Calculated properties

Calculations on Ag3Sc2Au2Zn (space group P-4m2) with SevenNet-l3i5 (machine-learned potential) (remark: without LO-TO splitting) yield a highest phonon wavenumber at q = 0 (without LO–TO splitting) of 194 cm-1. Calculations on TaMoCuPt (space group Pmmm, No. 47) with HSE06 hybrid DFT yield a density of states within about 0.2 eV of the Fermi energy of 0.533 states/eV per atom and a Fermi-surface average of vF of 6.151 10⁵ m/s.